According to ωB97M-V//ωB97X-D3(BJ), the gas-phase dissociation TeMe(NHtBu)⁺ → Te(NHtBu) + CH3⁺ (remark: not checked against measurements; the ion is at best metastable) has a dissociation energy at 0 K of 4.71 eV.
According to rev-vdW-DF2//r²SCAN+rVV10, the etch step (*Ge)(*GeH)GeF2 + HF(g) + HF(g) → (*Ge)GeF3 + *GeH2 + HF(g) (HF breaking the Ge-Ge chain bond, with a second HF as the proton's relay; once the site has reacted with 1 HF) on (110) surface of germanium with every outermost atom terminated by a single hydrogen atom (computational cell spanning 1.36 nm² in the surface plane) (remark: r2SCAN+rVV10 missed its lab check on barriers) has an Ea (from the adsorbed state) of 1.73 eV, a relative TS energy (separated reactants = 0) of 0.92 eV and a reverse activation energy relative to the adsorbed products of 0.92 eV.
At the r²SCAN + one-dimensional multiphonon theory with HSE06 coupling level, a P-for-O substitution in beta-Ga2O3 (O site in a shell of 4 Ga, mean radius 2.01 Å, charge states +4 and +3 with net moments of 1 μB and 0 μB respectively) (remark: it has rearranged away from the named sites; one charge is never the lowest (negative U); the same atoms are lower as another defect; an unsure charge correction; one vibration describes it poorly; from an extrapolated curve; other routes probably dominate; such values missed their lab check badly, and real capture can be far faster) shows a direct NMP electron capture cross section, 300 K, charge state +4 of 4.7e-16 cm².
According to r²SCAN + Landauer transport, Ta substituting for Sc at the Σ3 (112)[1-10] symmetric tilt grain boundary of L1₂ Al3Sc (0.61 at/nm² of solute) (remark: this method missed its lab check on pure metals' clean boundaries; may not be converged) has a solute contribution to the specific grain boundary resistance of 0.030 fΩ m², a RA product of 1.81 fΩ m², an average electron reflection coefficient of 50.4 % and a Landauer conductance divided by cross-sectional area of 0.2786 ×10¹⁵ S/m².